First-principles data

Within r²SCAN, an O atom (bonded to 1 In, 2 Ga and 1 Zn; 3.62 Å from the defect) at interstitial H (charge +1; as a hydroxyl; nearest metals Ga at 2.3 Å, Zn at 2.6 Å, In at 2.8 Å, In at 2.9 Å and In at 3.0 Å) in amorphous InGaZnO₄ (remark: such values missed their lab check; a learned potential made the glass; includes a lasting rearrangement of the glass; the sign means little, as η is near 1) is found to have a quadrupole coupling C_Q of ¹⁷O of 2.57 MHz and a field-gradient asymmetry η of 0.90.